## Si2CN4 (space group Aea2), Ag on Si's site
DD-RSH-CAM results
minimum Ag–C interatomic distance in charge state +3: 2.07 Å
Ag off-site displacement, q = +3: 1.16 Å
minimum Ag–C interatomic distance in charge state +2: 2.03 Å
Ag off-site displacement, q = +2: 2.05 Å
minimum Ag–C interatomic distance in charge state +1: 2.02 Å
Ag off-site displacement, q = +1: 1.96 Å